Calculated properties

When filled skutterudite CeFe4P12 is calculated with r²SCAN, the mean phonon frequency (Ce) is 110 cm-1, the mean phonon frequency (Fe) is 308 cm-1 and the mean phonon frequency (P) is 333 cm-1.
When Ba2SnBiAs (P21/m) is calculated with r2SCAN+rVV10, the mean phonon frequency (Ba) is 75 cm-1, the mean phonon frequency (Sn) is 111 cm-1, the mean phonon frequency (Bi) is 58 cm-1 and the mean phonon frequency (As) is 135 cm-1.
When FMgSbSr (P4/nmm, tetragonal) is calculated with r²SCAN, the mean phonon frequency (Sr) is 109 cm-1, the mean phonon frequency (Mg) is 233 cm-1, the mean phonon frequency (Sb) is 106 cm-1 and the mean phonon frequency (F) is 219 cm-1.
When Ba3LaS6Y (R-3c, rhombohedral) is calculated with r2SCAN+rVV10, the mean phonon frequency (Ba) is 86 cm-1, the mean phonon frequency (La) is 115 cm-1, the mean phonon frequency (Y) is 163 cm-1 and the mean phonon frequency (S) is 202 cm-1.
We ran r2SCAN+rVV10 on FMoTe3Ti (P3m1, trigonal) and found that its mean phonon frequency is 165 cm-1, its Debye temperature of the mean phonon frequency is 316 K, its widest phonon gap is 22 cm-1, its zero point energy is 30.7 meV/atom and its isochoric specific heat at 298 K is 0.258 J/(g K).
When Mg4SnGe (R-3m) is calculated with r²SCAN, the mean phonon frequency is 180 cm-1, the Debye temperature of the mean phonon frequency is 345 K, the widest phonon gap is 0 cm-1, the zero point energy is 33.4 meV/atom and the isochoric specific heat at 298 K is 0.484 J/(g K).
When alpha″-Fe8N is calculated with r²SCAN, the mean phonon frequency (Fe) is 224 cm-1 and the mean phonon frequency (N) is 545 cm-1.
When ordered Mg0.5Cd0.5S (R3m, rhombohedral) is calculated with r²SCAN, the mean phonon frequency (Mg) is 253 cm-1, the mean phonon frequency (Cd) is 100 cm-1 and the mean phonon frequency (S) is 243 cm-1.
We ran r²SCAN on CrGaSe8V3 (R3m, rhombohedral) and found that its mean phonon frequency is 174 cm-1, its Debye temperature of the mean phonon frequency is 334 K, its widest phonon gap is 30 cm-1, its zero point energy is 32.4 meV/atom and its isochoric specific heat at 298 K is 0.335 J/(g K).
When MgO6Si2Zn (C2/c, monoclinic) is calculated with r²SCAN, the mean phonon frequency (Mg) is 315 cm-1, the mean phonon frequency (Zn) is 190 cm-1, the mean phonon frequency (Si) is 594 cm-1 and the mean phonon frequency (O) is 520 cm-1.
When Al2GaInO6 (C2/c, monoclinic) is calculated with r²SCAN, the mean phonon frequency (In) is 153 cm-1, the mean phonon frequency (Ga) is 248 cm-1, the mean phonon frequency (Al) is 458 cm-1 and the mean phonon frequency (O) is 490 cm-1.
We ran r²SCAN on Ag6As2O13V2 (C2/c, monoclinic) and found that its mean phonon frequency (Ag) is 79 cm-1, its mean phonon frequency (V) is 356 cm-1, its mean phonon frequency (As) is 315 cm-1 and its mean phonon frequency (O) is 426 cm-1.